DFT results

crystal; symmetry; theory; theoretical band-gap energy [eV]
SrO2; Pnma; HSE06; 4.58
Cd₃Se₂S; Cmc2₁; HSE06; 1.75
Ga₂CaSe₄; I4̄; HSE06; 3.24
SnTiBa₂O₆; Fm3̄m; r2SCAN; 3.41
Mg2VO3; I4/mmm; HSE06; 2.56
CdSeO3; Pnma; HSE06; 4.76
Ca2BiO4; Pbam; HSE06; 0.00
orthorhombic TeF₆; -; DD-r2SCANH with spin-orbit coupling; 11.41